Relaxed structures from a DFT study of Ir(Me-amd)(CO)2 adsorbed on Ir(111) precovered with 7.4 Si per nm²

They can include metastable forms and reference structures, such as a clean host or a free molecule. Learned potentials proposed many of the starting structures, and made any amorphous part.

A slab (C6H9Ir151N2O2Si12), relaxed in rev-vdW-DF2 with the first 100 atoms held:
182
Lattice="13.643 0 0 -6.8215 11.8152 0 0 0 30" pbc="T T F"
Ir 1.364 0.788 6
Ir 4.093 0.788 6
Ir 6.821 0.788 6
Ir 9.55 0.788 6
Ir 12.279 0.788 6
Ir 0 3.151 6
Ir 2.729 3.151 6
Ir 5.457 3.151 6
Ir 8.186 3.151 6
Ir 10.914 3.151 6
Ir -1.364 5.514 6
Ir 1.364 5.514 6
Ir 4.093 5.514 6
Ir 6.822 5.514 6
Ir 9.55 5.514 6
Ir -2.729 7.877 6
Ir 0 7.877 6
Ir 2.729 7.877 6
Ir 5.457 7.877 6
Ir 8.186 7.877 6
Ir -4.093 10.24 6
Ir -1.364 10.24 6
Ir 1.364 10.24 6
Ir 4.093 10.24 6
Ir 6.822 10.24 6
Ir 0 0 8.228
Ir 2.729 0 8.228
Ir 5.457 0 8.228
Ir 8.186 0 8.228
Ir 10.914 0 8.228
Ir -1.364 2.363 8.228
Ir 1.364 2.363 8.228
Ir 4.093 2.363 8.228
Ir 6.822 2.363 8.228
Ir 9.55 2.363 8.228
Ir -2.729 4.726 8.228
Ir 0 4.726 8.228
Ir 2.729 4.726 8.228
Ir 5.457 4.726 8.228
Ir 8.186 4.726 8.228
Ir -4.093 7.089 8.228
Ir -1.364 7.089 8.228
Ir 1.364 7.089 8.228
Ir 4.093 7.089 8.228
Ir 6.821 7.089 8.228
Ir -5.457 9.452 8.228
Ir -2.729 9.452 8.228
Ir 0 9.452 8.228
Ir 2.729 9.452 8.228
Ir 5.457 9.452 8.228
Ir 0 1.575 10.456
Ir 2.729 1.575 10.456
Ir 5.457 1.575 10.456
Ir 8.186 1.575 10.456
Ir 10.914 1.575 10.456
Ir -1.364 3.938 10.456
Ir 1.364 3.938 10.456
Ir 4.093 3.938 10.456
Ir 6.822 3.938 10.456
Ir 9.55 3.938 10.456
Ir -2.729 6.301 10.456
Ir 0 6.301 10.456
Ir 2.729 6.301 10.456
Ir 5.457 6.301 10.456
Ir 8.186 6.301 10.456
Ir -4.093 8.665 10.456
Ir -1.364 8.665 10.456
Ir 1.364 8.665 10.456
Ir 4.093 8.665 10.456
Ir 6.821 8.665 10.456
Ir -5.457 11.027 10.456
Ir -2.729 11.027 10.456
Ir 0 11.027 10.456
Ir 2.729 11.027 10.456
Ir 5.457 11.027 10.456
Ir 1.364 0.788 12.684
Ir 4.093 0.788 12.684
Ir 6.821 0.788 12.684
Ir 9.55 0.788 12.684
Ir 12.279 0.788 12.684
Ir 0 3.151 12.684
Ir 2.729 3.151 12.684
Ir 5.457 3.151 12.684
Ir 8.186 3.151 12.684
Ir 10.914 3.151 12.684
Ir -1.364 5.514 12.684
Ir 1.364 5.514 12.684
Ir 4.093 5.514 12.684
Ir 6.822 5.514 12.684
Ir 9.55 5.514 12.684
Ir -2.729 7.877 12.684
Ir 0 7.877 12.684
Ir 2.729 7.877 12.684
Ir 5.457 7.877 12.684
Ir 8.186 7.877 12.684
Ir -4.093 10.24 12.684
Ir -1.364 10.24 12.684
Ir 1.364 10.24 12.684
Ir 4.093 10.24 12.684
Ir 6.822 10.24 12.684
Ir 2.737 0.003 14.885
Ir 5.45 0.004 14.903
Ir 8.181 0.009 14.901
Ir 10.918 0.004 14.891
Ir 1.374 2.367 14.877
Ir 4.084 2.361 14.912
Ir 6.822 2.364 14.899
Ir 9.558 2.361 14.886
Ir 12.272 2.363 14.917
Ir -2.724 4.727 14.911
Ir -0.015 4.723 14.904
Ir 2.73 4.722 14.907
Ir 5.471 4.725 14.901
Ir 8.181 4.729 14.903
Ir -1.362 7.083 14.903
Ir 1.371 7.087 14.902
Ir 4.093 7.087 14.887
Ir 6.824 7.084 14.903
Ir 9.549 7.082 14.915
Ir -5.453 9.449 14.902
Ir -2.732 9.449 14.881
Ir 0.005 9.447 14.889
Ir 2.719 9.453 14.901
Ir 5.46 9.459 14.884
Ir 6.811 11.806 14.899
Ir 2.707 1.565 17.116
Ir 8.192 1.595 17.133
Ir 10.885 1.552 17.126
Ir 1.334 3.928 17.127
Ir 9.544 3.904 17.137
Ir 0.055 6.282 17.135
Ir 2.734 6.339 17.137
Ir 5.42 6.299 17.125
Ir 1.328 8.637 17.134
Ir -4.068 8.665 17.133
Ir -1.367 8.706 17.127
Ir 4.112 8.653 17.139
Ir -2.745 11.007 17.124
Ir -0.02 10.995 17.145
Ir 5.422 11.009 17.111
Ir 0.05 1.58 17.159
Ir 5.473 1.601 17.197
Ir -1.328 3.944 17.25
Ir 6.799 3.921 17.155
Ir 4.127 3.959 17.2
Ir -2.742 6.337 17.213
Ir 8.203 6.334 17.195
Ir 6.783 8.683 17.157
Ir 2.748 11.045 17.183
Ir -5.428 11.054 17.179
Si 8.13 4.671 18.945
Si 2.603 4.81 18.947
Si -1.178 7.211 18.942
Si 2.714 9.327 18.945
Si 8.141 0.072 18.967
Si 12.259 2.229 18.978
Si 3.97 2.324 18.996
Si 10.848 4.728 18.975
Si 6.675 7.094 18.989
Si -5.367 9.414 18.982
Si -1.442 11.729 18.996
Si 6.717 11.714 18.985
H 10.358 1.113 20.55
Ir 9.515 4.626 21.006
C 9.603 6.498 21.086
N 9.038 2.567 21.299
O -3.973 7.631 21.275
H 5.829 4.832 21.419
C 9.863 1.394 21.491
H 9.262 0.537 21.829
H 5.94 1.937 21.936
C 7.891 2.798 21.952
N 7.716 4.109 22.078
H 7.24 0.755 22.156
H 10.655 1.576 22.241
C 10.956 4.418 22.291
C 6.452 4.765 22.33
C 6.915 1.767 22.42
H 6.636 5.787 22.685
O -1.746 4.309 22.941
H 5.88 4.23 23.105
H 6.767 1.826 23.509

A slab (C6H9Ir151N2O2Si12), relaxed in rev-vdW-DF2 with the first 100 atoms held:
182
Lattice="13.643 0 0 -6.8215 11.8152 0 0 0 30" pbc="T T F"
Ir 1.364 0.788 6
Ir 4.093 0.788 6
Ir 6.821 0.788 6
Ir 9.55 0.788 6
Ir 12.279 0.788 6
Ir 0 3.151 6
Ir 2.729 3.151 6
Ir 5.457 3.151 6
Ir 8.186 3.151 6
Ir 10.914 3.151 6
Ir -1.364 5.514 6
Ir 1.364 5.514 6
Ir 4.093 5.514 6
Ir 6.822 5.514 6
Ir 9.55 5.514 6
Ir -2.729 7.877 6
Ir 0 7.877 6
Ir 2.729 7.877 6
Ir 5.457 7.877 6
Ir 8.186 7.877 6
Ir -4.093 10.24 6
Ir -1.364 10.24 6
Ir 1.364 10.24 6
Ir 4.093 10.24 6
Ir 6.822 10.24 6
Ir 0 0 8.228
Ir 2.729 0 8.228
Ir 5.457 0 8.228
Ir 8.186 0 8.228
Ir 10.914 0 8.228
Ir -1.364 2.363 8.228
Ir 1.364 2.363 8.228
Ir 4.093 2.363 8.228
Ir 6.822 2.363 8.228
Ir 9.55 2.363 8.228
Ir -2.729 4.726 8.228
Ir 0 4.726 8.228
Ir 2.729 4.726 8.228
Ir 5.457 4.726 8.228
Ir 8.186 4.726 8.228
Ir -4.093 7.089 8.228
Ir -1.364 7.089 8.228
Ir 1.364 7.089 8.228
Ir 4.093 7.089 8.228
Ir 6.821 7.089 8.228
Ir -5.457 9.452 8.228
Ir -2.729 9.452 8.228
Ir 0 9.452 8.228
Ir 2.729 9.452 8.228
Ir 5.457 9.452 8.228
Ir 0 1.575 10.456
Ir 2.729 1.575 10.456
Ir 5.457 1.575 10.456
Ir 8.186 1.575 10.456
Ir 10.914 1.575 10.456
Ir -1.364 3.938 10.456
Ir 1.364 3.938 10.456
Ir 4.093 3.938 10.456
Ir 6.822 3.938 10.456
Ir 9.55 3.938 10.456
Ir -2.729 6.301 10.456
Ir 0 6.301 10.456
Ir 2.729 6.301 10.456
Ir 5.457 6.301 10.456
Ir 8.186 6.301 10.456
Ir -4.093 8.665 10.456
Ir -1.364 8.665 10.456
Ir 1.364 8.665 10.456
Ir 4.093 8.665 10.456
Ir 6.821 8.665 10.456
Ir -5.457 11.027 10.456
Ir -2.729 11.027 10.456
Ir 0 11.027 10.456
Ir 2.729 11.027 10.456
Ir 5.457 11.027 10.456
Ir 1.364 0.788 12.684
Ir 4.093 0.788 12.684
Ir 6.821 0.788 12.684
Ir 9.55 0.788 12.684
Ir 12.279 0.788 12.684
Ir 0 3.151 12.684
Ir 2.729 3.151 12.684
Ir 5.457 3.151 12.684
Ir 8.186 3.151 12.684
Ir 10.914 3.151 12.684
Ir -1.364 5.514 12.684
Ir 1.364 5.514 12.684
Ir 4.093 5.514 12.684
Ir 6.822 5.514 12.684
Ir 9.55 5.514 12.684
Ir -2.729 7.877 12.684
Ir 0 7.877 12.684
Ir 2.729 7.877 12.684
Ir 5.457 7.877 12.684
Ir 8.186 7.877 12.684
Ir -4.093 10.24 12.684
Ir -1.364 10.24 12.684
Ir 1.364 10.24 12.684
Ir 4.093 10.24 12.684
Ir 6.822 10.24 12.684
Ir 2.721 0 14.911
Ir 5.446 0.002 14.906
Ir 8.181 0.003 14.902
Ir 10.921 0.004 14.888
Ir 1.36 2.354 14.9
Ir 4.077 2.36 14.917
Ir 6.819 2.355 14.879
Ir 9.553 2.36 14.889
Ir 12.276 2.355 14.906
Ir -2.729 4.73 14.895
Ir 0.004 4.727 14.878
Ir 2.73 4.722 14.907
Ir 5.461 4.74 14.904
Ir 8.18 4.726 14.897
Ir -1.357 7.089 14.896
Ir 1.375 7.087 14.903
Ir 4.097 7.081 14.906
Ir 6.819 7.09 14.911
Ir 9.54 7.083 14.896
Ir -5.457 9.458 14.905
Ir -2.726 9.459 14.87
Ir 0.007 9.453 14.894
Ir 2.723 9.452 14.9
Ir 5.459 9.464 14.884
Ir 6.816 11.811 14.919
Ir 2.701 1.571 17.13
Ir 8.185 1.6 17.125
Ir 10.872 1.563 17.119
Ir 1.327 3.939 17.131
Ir 6.799 3.911 17.114
Ir -1.343 3.979 17.124
Ir 0.05 6.285 17.135
Ir 2.731 6.34 17.143
Ir -4.026 8.634 17.082
Ir 1.324 8.637 17.127
Ir 4.114 8.647 17.142
Ir -1.361 8.698 17.133
Ir -2.735 11.007 17.128
Ir 5.4 11.003 17.107
Ir 5.471 1.603 17.189
Ir 9.549 3.911 17.169
Ir 4.127 3.958 17.198
Ir -2.742 6.32 17.168
Ir 5.433 6.295 17.19
Ir 8.217 6.309 17.191
Ir 6.778 8.665 17.153
Ir -0.01 11 17.174
Ir 2.741 11.057 17.184
Ir 0.017 1.623 17.273
Ir -5.417 11.052 17.28
Si 2.612 4.804 18.949
Si -1.205 7.169 18.948
Si -5.26 9.309 18.887
Si 2.697 9.326 18.924
Si 6.668 11.697 18.903
Si 8.185 0.119 18.996
Si 3.983 2.327 18.995
Si 12.105 2.457 18.965
Si 8.092 4.601 18.989
Si -2.735 4.78 19.035
Si 6.775 7.039 18.992
Si -1.439 11.746 19.002
H 4.391 11.742 20.55
N 6.483 11.52 20.628
Ir 7.366 8.41 20.829
C 12.025 0.04 21.283
C 5.514 8.529 21.297
C 8.787 7.319 21.447
H 2.216 1.203 21.489
C -6.061 11.45 21.51
O 4.402 8.511 21.629
H 12.006 1.075 21.664
H 0.562 1.742 21.829
O 9.594 6.587 21.844
N -5.57 10.284 21.79
C 1.287 0.944 22.032
H -3.532 9.849 21.982
H 5.02 11.155 22.112
C -4.37 10.169 22.621
H 1.515 0.93 23.105
H -4.096 11.108 23.115
H -4.537 9.389 23.375

A slab (C6H9Ir151N2O2Si12), relaxed in rev-vdW-DF2 with the first 100 atoms held:
182
Lattice="13.643 0 0 -6.8215 11.8152 0 0 0 30" pbc="T T F"
Ir 1.364 0.788 6
Ir 4.093 0.788 6
Ir 6.821 0.788 6
Ir 9.55 0.788 6
Ir 12.279 0.788 6
Ir 0 3.151 6
Ir 2.729 3.151 6
Ir 5.457 3.151 6
Ir 8.186 3.151 6
Ir 10.914 3.151 6
Ir -1.364 5.514 6
Ir 1.364 5.514 6
Ir 4.093 5.514 6
Ir 6.822 5.514 6
Ir 9.55 5.514 6
Ir -2.729 7.877 6
Ir 0 7.877 6
Ir 2.729 7.877 6
Ir 5.457 7.877 6
Ir 8.186 7.877 6
Ir -4.093 10.24 6
Ir -1.364 10.24 6
Ir 1.364 10.24 6
Ir 4.093 10.24 6
Ir 6.822 10.24 6
Ir 0 0 8.228
Ir 2.729 0 8.228
Ir 5.457 0 8.228
Ir 8.186 0 8.228
Ir 10.914 0 8.228
Ir -1.364 2.363 8.228
Ir 1.364 2.363 8.228
Ir 4.093 2.363 8.228
Ir 6.822 2.363 8.228
Ir 9.55 2.363 8.228
Ir -2.729 4.726 8.228
Ir 0 4.726 8.228
Ir 2.729 4.726 8.228
Ir 5.457 4.726 8.228
Ir 8.186 4.726 8.228
Ir -4.093 7.089 8.228
Ir -1.364 7.089 8.228
Ir 1.364 7.089 8.228
Ir 4.093 7.089 8.228
Ir 6.821 7.089 8.228
Ir -5.457 9.452 8.228
Ir -2.729 9.452 8.228
Ir 0 9.452 8.228
Ir 2.729 9.452 8.228
Ir 5.457 9.452 8.228
Ir 0 1.575 10.456
Ir 2.729 1.575 10.456
Ir 5.457 1.575 10.456
Ir 8.186 1.575 10.456
Ir 10.914 1.575 10.456
Ir -1.364 3.938 10.456
Ir 1.364 3.938 10.456
Ir 4.093 3.938 10.456
Ir 6.822 3.938 10.456
Ir 9.55 3.938 10.456
Ir -2.729 6.301 10.456
Ir 0 6.301 10.456
Ir 2.729 6.301 10.456
Ir 5.457 6.301 10.456
Ir 8.186 6.301 10.456
Ir -4.093 8.665 10.456
Ir -1.364 8.665 10.456
Ir 1.364 8.665 10.456
Ir 4.093 8.665 10.456
Ir 6.821 8.665 10.456
Ir -5.457 11.027 10.456
Ir -2.729 11.027 10.456
Ir 0 11.027 10.456
Ir 2.729 11.027 10.456
Ir 5.457 11.027 10.456
Ir 1.364 0.788 12.684
Ir 4.093 0.788 12.684
Ir 6.821 0.788 12.684
Ir 9.55 0.788 12.684
Ir 12.279 0.788 12.684
Ir 0 3.151 12.684
Ir 2.729 3.151 12.684
Ir 5.457 3.151 12.684
Ir 8.186 3.151 12.684
Ir 10.914 3.151 12.684
Ir -1.364 5.514 12.684
Ir 1.364 5.514 12.684
Ir 4.093 5.514 12.684
Ir 6.822 5.514 12.684
Ir 9.55 5.514 12.684
Ir -2.729 7.877 12.684
Ir 0 7.877 12.684
Ir 2.729 7.877 12.684
Ir 5.457 7.877 12.684
Ir 8.186 7.877 12.684
Ir -4.093 10.24 12.684
Ir -1.364 10.24 12.684
Ir 1.364 10.24 12.684
Ir 4.093 10.24 12.684
Ir 6.822 10.24 12.684
Ir 2.733 -0.001 14.891
Ir 5.45 0 14.908
Ir 8.181 0.003 14.9
Ir 10.92 0.011 14.907
Ir 1.367 2.358 14.889
Ir 4.081 2.357 14.906
Ir 6.819 2.353 14.877
Ir 9.561 2.359 14.909
Ir 12.27 2.361 14.91
Ir -0.012 4.723 14.903
Ir 2.725 4.721 14.902
Ir 5.458 4.73 14.877
Ir 8.181 4.725 14.9
Ir 10.91 4.73 14.904
Ir -4.085 7.083 14.908
Ir -1.363 7.086 14.904
Ir 1.373 7.094 14.89
Ir 4.095 7.088 14.885
Ir 6.822 7.087 14.9
Ir -5.45 9.449 14.904
Ir -2.718 9.445 14.9
Ir -0.001 9.451 14.909
Ir 2.718 9.454 14.903
Ir 5.462 9.457 14.88
Ir 6.812 11.81 14.907
Ir 2.715 1.562 17.121
Ir 8.179 1.586 17.125
Ir 1.345 3.928 17.131
Ir 6.775 3.913 17.1
Ir 0.081 6.274 17.095
Ir 2.743 6.348 17.122
Ir 5.428 6.301 17.127
Ir 1.339 8.641 17.144
Ir -4.077 8.671 17.131
Ir 4.12 8.654 17.133
Ir -2.746 11.01 17.129
Ir 5.428 11.007 17.106
Ir 0.061 1.583 17.198
Ir 5.473 1.6 17.193
Ir 10.881 1.552 17.173
Ir 9.478 3.893 17.168
Ir -1.328 3.957 17.186
Ir 4.129 3.957 17.182
Ir 8.187 6.334 17.159
Ir -2.761 6.359 17.228
Ir -1.359 8.705 17.173
Ir 6.787 8.684 17.171
Ir -5.429 11.048 17.204
Ir -0.004 11.003 17.183
Ir 2.748 11.046 17.185
Si 10.825 4.715 18.845
Si -1.355 2.345 18.919
Si 2.655 4.83 18.924
Si -1.14 7.095 18.875
Si 2.739 9.335 18.944
Si 8.216 0.116 19.003
Si 3.983 2.325 18.992
Si 7.945 4.691 18.975
Si 6.691 7.083 19.003
Si -5.347 9.387 19.008
Si -1.441 11.728 19.001
Si 6.69 11.701 19
H 1.204 2.559 20.649
N -2.452 4.416 20.622
C -1.482 3.218 20.768
Ir -0.897 5.845 21.031
N -0.312 3.957 21.111
H 9.37 3.621 21.419
H 9.51 5.393 21.44
H 10.756 1.724 21.476
C 0.896 3.243 21.463
C 0.698 6.74 21.468
H 1.714 3.951 21.634
C 10.063 4.457 21.589
C -1.942 7.299 21.654
H 12.455 1.336 21.752
C 11.725 2.158 21.766
O 1.669 7.27 21.78
O -2.619 8.122 22.095
H 0.746 2.642 22.377
H 10.451 4.429 22.616
H 11.664 2.556 22.792

A slab (C6H9Ir151N2O2Si12), relaxed in rev-vdW-DF2 with the first 100 atoms held:
182
Lattice="13.643 0 0 -6.8215 11.8152 0 0 0 30" pbc="T T F"
Ir 1.364 0.788 6
Ir 4.093 0.788 6
Ir 6.821 0.788 6
Ir 9.55 0.788 6
Ir 12.279 0.788 6
Ir 0 3.151 6
Ir 2.729 3.151 6
Ir 5.457 3.151 6
Ir 8.186 3.151 6
Ir 10.914 3.151 6
Ir -1.364 5.514 6
Ir 1.364 5.514 6
Ir 4.093 5.514 6
Ir 6.822 5.514 6
Ir 9.55 5.514 6
Ir -2.729 7.877 6
Ir 0 7.877 6
Ir 2.729 7.877 6
Ir 5.457 7.877 6
Ir 8.186 7.877 6
Ir -4.093 10.24 6
Ir -1.364 10.24 6
Ir 1.364 10.24 6
Ir 4.093 10.24 6
Ir 6.822 10.24 6
Ir 0 0 8.228
Ir 2.729 0 8.228
Ir 5.457 0 8.228
Ir 8.186 0 8.228
Ir 10.914 0 8.228
Ir -1.364 2.363 8.228
Ir 1.364 2.363 8.228
Ir 4.093 2.363 8.228
Ir 6.822 2.363 8.228
Ir 9.55 2.363 8.228
Ir -2.729 4.726 8.228
Ir 0 4.726 8.228
Ir 2.729 4.726 8.228
Ir 5.457 4.726 8.228
Ir 8.186 4.726 8.228
Ir -4.093 7.089 8.228
Ir -1.364 7.089 8.228
Ir 1.364 7.089 8.228
Ir 4.093 7.089 8.228
Ir 6.821 7.089 8.228
Ir -5.457 9.452 8.228
Ir -2.729 9.452 8.228
Ir 0 9.452 8.228
Ir 2.729 9.452 8.228
Ir 5.457 9.452 8.228
Ir 0 1.575 10.456
Ir 2.729 1.575 10.456
Ir 5.457 1.575 10.456
Ir 8.186 1.575 10.456
Ir 10.914 1.575 10.456
Ir -1.364 3.938 10.456
Ir 1.364 3.938 10.456
Ir 4.093 3.938 10.456
Ir 6.822 3.938 10.456
Ir 9.55 3.938 10.456
Ir -2.729 6.301 10.456
Ir 0 6.301 10.456
Ir 2.729 6.301 10.456
Ir 5.457 6.301 10.456
Ir 8.186 6.301 10.456
Ir -4.093 8.665 10.456
Ir -1.364 8.665 10.456
Ir 1.364 8.665 10.456
Ir 4.093 8.665 10.456
Ir 6.821 8.665 10.456
Ir -5.457 11.027 10.456
Ir -2.729 11.027 10.456
Ir 0 11.027 10.456
Ir 2.729 11.027 10.456
Ir 5.457 11.027 10.456
Ir 1.364 0.788 12.684
Ir 4.093 0.788 12.684
Ir 6.821 0.788 12.684
Ir 9.55 0.788 12.684
Ir 12.279 0.788 12.684
Ir 0 3.151 12.684
Ir 2.729 3.151 12.684
Ir 5.457 3.151 12.684
Ir 8.186 3.151 12.684
Ir 10.914 3.151 12.684
Ir -1.364 5.514 12.684
Ir 1.364 5.514 12.684
Ir 4.093 5.514 12.684
Ir 6.822 5.514 12.684
Ir 9.55 5.514 12.684
Ir -2.729 7.877 12.684
Ir 0 7.877 12.684
Ir 2.729 7.877 12.684
Ir 5.457 7.877 12.684
Ir 8.186 7.877 12.684
Ir -4.093 10.24 12.684
Ir -1.364 10.24 12.684
Ir 1.364 10.24 12.684
Ir 4.093 10.24 12.684
Ir 6.822 10.24 12.684
Ir 2.734 0.001 14.915
Ir 5.462 0.007 14.891
Ir 8.178 0.001 14.911
Ir 1.369 2.364 14.877
Ir 4.081 2.357 14.905
Ir 6.814 2.352 14.899
Ir 9.553 2.365 14.883
Ir 12.267 2.356 14.902
Ir -2.726 4.729 14.908
Ir -0.005 4.724 14.886
Ir 2.733 4.721 14.906
Ir 5.459 4.723 14.9
Ir 8.173 4.728 14.905
Ir -1.359 7.091 14.901
Ir 1.372 7.087 14.897
Ir 4.096 7.088 14.892
Ir 6.822 7.089 14.906
Ir 9.549 7.085 14.879
Ir -5.453 9.453 14.914
Ir -2.737 9.453 14.909
Ir 0.001 9.456 14.901
Ir 2.722 9.451 14.896
Ir 5.463 9.453 14.885
Ir 4.099 11.814 14.884
Ir 6.81 11.813 14.9
Ir 2.667 1.577 17.104
Ir 8.206 1.617 17.119
Ir 10.882 1.56 17.116
Ir 1.32 3.93 17.12
Ir 6.817 3.935 17.136
Ir 0.048 6.278 17.13
Ir 2.736 6.344 17.134
Ir 5.424 6.299 17.136
Ir 1.337 8.629 17.133
Ir -1.342 8.668 17.146
Ir 4.124 8.65 17.143
Ir 6.795 8.687 17.139
Ir 5.434 11.006 17.11
Ir 0.017 1.603 17.18
Ir 5.494 1.621 17.212
Ir 9.546 3.921 17.179
Ir -1.343 3.954 17.183
Ir 4.124 3.991 17.216
Ir -2.754 6.325 17.154
Ir 8.211 6.336 17.176
Ir -4.098 8.641 17.151
Ir -5.476 11.034 17.237
Ir -2.743 11.009 17.2
Ir 0.033 10.976 17.187
Ir 2.77 11.04 17.169
Si 3.959 2.327 18.87
Si -1.214 7.115 18.946
Si 2.721 9.312 18.943
Si -4.093 10.155 18.931
Si -1.316 11.797 18.875
Si 8.335 0.144 18.986
Si 12.151 2.302 18.989
Si 8.092 4.712 19.002
Si -2.733 4.788 19.042
Si 2.559 4.849 18.952
Si 6.702 7.152 18.956
Si 6.658 11.752 18.997
H 1.519 2.391 20.443
N 4.957 0.251 20.638
C 4.18 1.594 20.74
H 5.849 2.938 21.105
Ir -3.651 10.95 21.175
N 2.953 1.088 21.279
C 1.822 1.975 21.427
H 6.837 0.792 21.53
H 4.265 3.585 21.544
H -0.372 10.871 21.533
C 4.88 2.673 21.555
C -2.905 9.249 21.601
C 6.026 0.062 21.663
H 0.969 1.428 21.846
C -5.319 10.37 21.817
O -2.425 8.258 21.939
H 2.065 2.824 22.088
O 7.331 10.008 22.27
H 5.028 2.367 22.603
H 5.599 0.144 22.67

A slab (C6H9Ir151N2O2Si12), relaxed in rev-vdW-DF2 with the first 100 atoms held:
182
Lattice="13.643 0 0 -6.8215 11.8152 0 0 0 30" pbc="T T F"
Ir 1.364 0.788 6
Ir 4.093 0.788 6
Ir 6.821 0.788 6
Ir 9.55 0.788 6
Ir 12.279 0.788 6
Ir 0 3.151 6
Ir 2.729 3.151 6
Ir 5.457 3.151 6
Ir 8.186 3.151 6
Ir 10.914 3.151 6
Ir -1.364 5.514 6
Ir 1.364 5.514 6
Ir 4.093 5.514 6
Ir 6.822 5.514 6
Ir 9.55 5.514 6
Ir -2.729 7.877 6
Ir 0 7.877 6
Ir 2.729 7.877 6
Ir 5.457 7.877 6
Ir 8.186 7.877 6
Ir -4.093 10.24 6
Ir -1.364 10.24 6
Ir 1.364 10.24 6
Ir 4.093 10.24 6
Ir 6.822 10.24 6
Ir 0 0 8.228
Ir 2.729 0 8.228
Ir 5.457 0 8.228
Ir 8.186 0 8.228
Ir 10.914 0 8.228
Ir -1.364 2.363 8.228
Ir 1.364 2.363 8.228
Ir 4.093 2.363 8.228
Ir 6.822 2.363 8.228
Ir 9.55 2.363 8.228
Ir -2.729 4.726 8.228
Ir 0 4.726 8.228
Ir 2.729 4.726 8.228
Ir 5.457 4.726 8.228
Ir 8.186 4.726 8.228
Ir -4.093 7.089 8.228
Ir -1.364 7.089 8.228
Ir 1.364 7.089 8.228
Ir 4.093 7.089 8.228
Ir 6.821 7.089 8.228
Ir -5.457 9.452 8.228
Ir -2.729 9.452 8.228
Ir 0 9.452 8.228
Ir 2.729 9.452 8.228
Ir 5.457 9.452 8.228
Ir 0 1.575 10.456
Ir 2.729 1.575 10.456
Ir 5.457 1.575 10.456
Ir 8.186 1.575 10.456
Ir 10.914 1.575 10.456
Ir -1.364 3.938 10.456
Ir 1.364 3.938 10.456
Ir 4.093 3.938 10.456
Ir 6.822 3.938 10.456
Ir 9.55 3.938 10.456
Ir -2.729 6.301 10.456
Ir 0 6.301 10.456
Ir 2.729 6.301 10.456
Ir 5.457 6.301 10.456
Ir 8.186 6.301 10.456
Ir -4.093 8.665 10.456
Ir -1.364 8.665 10.456
Ir 1.364 8.665 10.456
Ir 4.093 8.665 10.456
Ir 6.821 8.665 10.456
Ir -5.457 11.027 10.456
Ir -2.729 11.027 10.456
Ir 0 11.027 10.456
Ir 2.729 11.027 10.456
Ir 5.457 11.027 10.456
Ir 1.364 0.788 12.684
Ir 4.093 0.788 12.684
Ir 6.821 0.788 12.684
Ir 9.55 0.788 12.684
Ir 12.279 0.788 12.684
Ir 0 3.151 12.684
Ir 2.729 3.151 12.684
Ir 5.457 3.151 12.684
Ir 8.186 3.151 12.684
Ir 10.914 3.151 12.684
Ir -1.364 5.514 12.684
Ir 1.364 5.514 12.684
Ir 4.093 5.514 12.684
Ir 6.822 5.514 12.684
Ir 9.55 5.514 12.684
Ir -2.729 7.877 12.684
Ir 0 7.877 12.684
Ir 2.729 7.877 12.684
Ir 5.457 7.877 12.684
Ir 8.186 7.877 12.684
Ir -4.093 10.24 12.684
Ir -1.364 10.24 12.684
Ir 1.364 10.24 12.684
Ir 4.093 10.24 12.684
Ir 6.822 10.24 12.684
Ir 2.731 0.008 14.886
Ir 5.452 0.004 14.908
Ir 8.181 0.01 14.907
Ir 10.921 0.005 14.886
Ir 1.369 2.363 14.88
Ir 4.086 2.361 14.911
Ir 6.829 2.357 14.897
Ir 9.547 2.382 14.919
Ir 12.259 2.354 14.902
Ir -0.003 4.729 14.883
Ir 2.73 4.723 14.909
Ir 5.47 4.702 14.869
Ir 8.185 4.712 14.892
Ir 10.91 4.724 14.922
Ir -4.093 7.092 14.897
Ir -1.358 7.089 14.9
Ir 1.375 7.087 14.896
Ir 4.094 7.093 14.9
Ir 6.819 7.091 14.899
Ir -2.722 9.449 14.879
Ir 0.005 9.448 14.897
Ir 2.728 9.441 14.914
Ir -5.455 9.457 14.896
Ir 5.45 9.46 14.899
Ir 6.815 11.813 14.915
Ir 2.699 1.567 17.115
Ir 10.874 1.568 17.124
Ir 1.319 3.927 17.12
Ir 6.802 3.958 17.141
Ir 0.042 6.291 17.129
Ir 2.712 6.33 17.142
Ir 5.418 6.264 17.055
Ir 8.198 6.329 17.127
Ir 1.346 8.646 17.129
Ir -4.063 8.698 17.135
Ir -1.367 8.696 17.134
Ir -5.418 11.033 17.149
Ir -2.758 11.006 17.132
Ir 5.422 11.026 17.13
Ir 0.028 1.6 17.181
Ir 5.474 1.61 17.198
Ir 8.185 1.605 17.151
Ir -1.343 3.952 17.166
Ir 4.122 3.963 17.187
Ir -2.737 6.318 17.165
Ir 6.808 8.698 17.165
Ir -0.025 10.995 17.151
Ir 2.76 11.044 17.152
Ir 9.502 3.95 17.373
Ir 4.108 8.661 17.378
Si 2.578 4.787 18.944
Si 5.617 7.577 18.933
Si 8.29 8.021 18.909
Si 6.828 11.702 18.947
Si 8.158 0.025 18.966
Si 3.954 2.337 18.986
Si 12.197 2.282 18.981
Si -1.21 7.161 18.952
Si 2.531 9.45 19.026
Si -1.45 11.735 18.995
Si 7.898 4.733 19.093
Si -2.601 4.784 19.056
H 9.44 2.522 20.155
N 7.783 3.705 20.62
Ir 7.273 6.792 20.647
C 8.723 2.647 20.975
H 8.228 1.678 21.134
C 6.686 3.918 21.397
N 6.129 5.113 21.404
H 6.069 1.869 21.634
H 4.386 6.251 21.604
C 8.896 6.344 21.554
C 6.633 8.214 21.786
H 9.283 2.921 21.887
H 4.133 4.525 21.88
C 4.837 5.354 22.043
C 6.179 2.781 22.239
O 9.856 6.172 22.168
O 6.303 9.077 22.475
H 5.222 3.009 22.713
H 6.911 2.567 23.034
H 4.958 5.526 23.127
